Calculated properties

Hf(N(CH3)2)Cp adsorbed on Si-terminated HfSi(210) (axes b < c < a) by optB88-vdW//rev-vdW-DF2 (remark: the same calculation in rev-vdW-DF2 missed its lab check) => formation energy referenced to solid Hf and gas-phase CH4, NH3 and H2 4.24 eV
CH3CCHC(CH2)O(ads) on Al-terminated CuAl2(001), θ phase by RPBE//rev-vdW-DF2 (remark: the same calculation in rev-vdW-DF2 missed its lab check) => formation energy relative to CH4(g), H2O(g) and H2(g) 5.37 eV
F interstitial in 3:1:1 (In:Ga:Zn) amorphous In-Ga-Zn oxide, fluoride site at q = -1, F–In bond lengths 2.11 and 2.30 Å, Fermi level at the CBM, referenced to ½F2 by r2SCAN (remark: a learned potential made the glass; not checked against measurements; one site in one model) => E_form, charge state -1 -2.55 eV
amorphous gallium zinc oxide (1:5 Ga:Zn) with one O replaced by N, parent site O, CN = 4: Ga 1.87 Å, Zn 2.02 Å, Zn 2.03 Å, Zn 2.12 Å, Fermi level: CBM, references: ½N2, ½O2 by HSE06 (remark: a learned potential made the glass; not checked against measurements, and a related check on crystals missed; one site in one model) => E_form, charge state +1 6.09 eV, E_form, charge state -1 3.70 eV
AlHF on the mixed aluminum/nickel-terminated NiAl (110) surface by r²SCAN+rVV10//rev-vdW-DF2 (remark: the same calculation in rev-vdW-DF2 missed its lab check) => E_form (ref. Al(s), HF(g)) -2.50 eV
Cl on O's site in amorphous InGaZnO4, at an O site originally bonded to Zn at 1.97 Å, In at 2.06 Å, In at 2.20 Å, In at 2.21 Å, Fermi level at the conduction band minimum, against ½Cl2 and ½O2 by r2SCAN (remark: a learned potential made the glass; not checked against measurements; one site in one model) => E_form, charge state +1 1.66 eV, E_form, charge state -1 2.92 eV
interstitial F in amorphous In2O3, at a site where it rests at charge -1 as a fluoride ion, with F bonded to In at 2.13 Å, In at 2.24 Å, In at 2.63 Å, Fermi level at the conduction band minimum, against ½F2 by HISS (remark: a learned potential made the glass; not checked against measurements; one site in one model) => E_form, charge state -1 -3.94 eV
nitrogen-on-oxygen substitutional defect in amorphous indium-gallium-zinc oxide (In:Ga:Zn molar ratio of 4:1:1), O site originally coordinated by three In at 2.08, 2.12 and 2.13 Å, Fermi level at the CBM, relative to ½N2 and ½O2 by DD-PBE0 (remark: a learned potential made the glass; not checked against measurements, and a related check on crystals missed; one site in one model) => E_form, charge state +1 5.40 eV, E_form, charge state -1 4.57 eV